With TASK, we obtain for Ac2SiI2 [C2/m] (remark: doubtful) a m_e* of 0.52 m_e.
Calculations on FrK2Au3Bi2 [R-3m] with GAM yield a theoretical electronic band gap of 0.75 eV.
With PET-OMAD-S (machine-learned potential), we obtain for Hg4CdSeTe4 [Imm2] an atomic volume of 33.4 Å^3/atom.
Calculations on ZrCu4S4 [I-42m] with MS0 yield a m_e* of 0.54 m_e.
Calculations on the (001) surface of η-AuSn4 [Ccce] (13.0 Å film) with r2SCAN yield a theoretical electronic band gap of 0.00 eV.
With v2-sregTM, we obtain for neutral antisite Sc on the Pd sublattice (Sc_Pd) (13-fold site) in Sn2Pd6Sc [P-62m] (supercell size: 27 atoms) an average DOS within approximately ±0.4 eV of the Fermi level of 0.327 states/eV per atom.
Calculations on neutral antisite Mo on the Ta sublattice (Mo_Ta) in Mo2W5Ta [I4/mmm] (32 atoms per supercell, pure elements as reference) with HSE06 (remark: doubtful: it includes the strain energy of another functional's geometry) yield a ΔE_f of 0.36 eV.
Calculations on AuZr2Ge2 [P4/mbm] with HISS yield an average DOS within approximately ±0.2 eV of the Fermi level of 0.277 states/eV per atom.
With r2SCAN, we obtain for Rh2Co3Ni [C2/m] (remark: doubtful) a K_0 of 223 GPa.
Calculations on a (100) slab of wurtzite-derived Mg2SbN3 (5.1 Å slab) with HSE12 yield an ionization energy of 5.56 eV.
Calculations on a (110) slab of AlRh2Mo [P4/mmm] (7.9 Å slab) with vdW-DF-cx yield a workfunction of 4.81 eV.
With rVV10, we obtain for a nanosheet of WTa3Se8 [Cm] (2-layer-thick film) an average DOS within approximately ±0.2 eV of the Fermi level of 0.513 states/eV per atom.
With HSE06, we obtain for BiCuRb5Sb [R3m] a theoretical electronic band gap of 0.96 eV.
Calculations on a neutral V-on-Pd antisite (14-fold site) in V3Pd4 [P6/mmm] (28-atom cell) with PBEsol yield an average DOS within approximately ±0.4 eV of the Fermi level of 0.911 states/eV per atom.
Calculations on neutral antisite Al on the Rh sublattice (Al_Rh) in Al4CoRhRu2 [R-3m] (supercell size: 32 atoms) with SG4 yield an average DOS within approximately ±0.4 eV of the Fermi level of 0.349 states/eV per atom.
Calculations on Co-site Ga (Ga_Co) in CoRhMnSi [F-43m] (on 1 of 8 sublattice sites) with r2SCAN yield a cell parameter a of 5.828 Å, an average distance from the dopant site to its 8 nearest neighbors of 2.594 Å and a relative change in volume per atom of 1.702 %.